BaCuInF7 in C2/c (temperature: 300) was studied in Boltzmann equation in PET-OMat, on a structure that the potential relaxed and DFT didn't (remark: without scattering by spins), where its lattice thermal conductivity along b at 300 K by the Boltzmann equation in a learned potential equals 1.25 W/(m K) and its lattice thermal conductivity along c at 300 K by the Boltzmann equation in a learned potential equals 1.25 W/(m K).

tetragonal zinc indium tin antimonide ZnIn2SnSb4 in I-42m (temperature: 300, grain: 20) was studied in Boltzmann equation in PET-MAD, on a structure that the potential relaxed and DFT didn't (remark: without scattering by electrons), where its lattice thermal conductivity along b at 300 K by the Boltzmann equation in a learned potential equals 11.77 W/(m K), its lattice thermal conductivity along c at 300 K by the Boltzmann equation in a learned potential equals 11.49 W/(m K) and its mean lattice thermal conductivity in grains of 20 nm at 300 K by the Boltzmann equation in a learned potential equals 2.15 W/(m K).

Within Boltzmann equation in PET-OMat, on a structure that the potential relaxed and DFT didn't, wolframite-type MnMoO4 (temperature: 300) (remark: without scattering by spins) is found to have a lattice thermal conductivity along b at 300 K by the Boltzmann equation in a learned potential of 2.40 W/(m K) and a lattice thermal conductivity along c at 300 K by the Boltzmann equation in a learned potential of 6.02 W/(m K).

Within Boltzmann equation in PET-MAD, on a structure that the potential relaxed and DFT didn't, hexagonal Ti2CSe in P6_3/mmc (temperature: 300) (remark: without scattering by electrons; metallic, and in good metals electrons carry most of the heat; the lattice part leaves out scattering by electrons, so may be too high) is found to have a lattice thermal conductivity along b at 300 K by the Boltzmann equation in a learned potential of 25.99 W/(m K) and a lattice thermal conductivity along c at 300 K by the Boltzmann equation in a learned potential of 20.62 W/(m K).

Within Boltzmann equation in PET-OMat, on a structure that the potential relaxed and DFT didn't, orthorhombic indium vanadium oxide In2VO5 in Pna2_1 (temperature: 300, grain: 50) (remark: without scattering by spins) is found to have a lattice thermal conductivity along b at 300 K by the Boltzmann equation in a learned potential of 4.95 W/(m K), a lattice thermal conductivity along c at 300 K by the Boltzmann equation in a learned potential of 4.13 W/(m K) and a mean lattice thermal conductivity in grains of 50 nm at 300 K by the Boltzmann equation in a learned potential of 2.78 W/(m K).

Within Boltzmann equation in PET-OMat, on a structure that the potential relaxed and DFT didn't, rhombohedral FeF3 (temperature: 300) (remark: without scattering by spins) is found to have a lattice thermal conductivity along b at 300 K by the Boltzmann equation in a learned potential of 5.28 W/(m K) and a lattice thermal conductivity along c at 300 K by the Boltzmann equation in a learned potential of 7.59 W/(m K).

Within Boltzmann equation in PET-OMat, on a structure that the potential relaxed and DFT didn't, tetragonal manganese oxide Mn3O4 in I4_1/amd (temperature: 300) (remark: without scattering by spins) is found to have a lattice thermal conductivity along b at 300 K by the Boltzmann equation in a learned potential of 14.29 W/(m K) and a lattice thermal conductivity along c at 300 K by the Boltzmann equation in a learned potential of 7.56 W/(m K). Measurements on Mn3O4 (I41/amd) find a thermal conductivity of 7.23 W/(m K) (ceramic, 310.9 K, bulk density 4.21 g/cm3).

orthorhombic gadolinium hafnium oxide Gd2HfO5 in Cmcm (temperature: 300) was studied in Boltzmann equation in PET-OMat, on a structure that the potential relaxed and DFT didn't (remark: without scattering by spins), where its lattice thermal conductivity along b at 300 K by the Boltzmann equation in a learned potential equals 5.49 W/(m K) and its lattice thermal conductivity along c at 300 K by the Boltzmann equation in a learned potential equals 8.66 W/(m K).